Computed values

ScZr9In2 (P4/mmm), neutral Sc-on-In antisite, 24-atom cell
functional: r2SCAN meta-GGA
N(E) within ~0.4 eV of E<sub>F</sub>: 1.122 states/eV per atom